Simulation summary

DD-RSH-CAM run on C-type La₂O₃, B-on-O substitution (B(O)) finished: distance from the B atom to its nearest neighbour, La (charge -3) = 2.44 Å, displacement of the B atom from the lattice site (charge -3) = 0.43 Å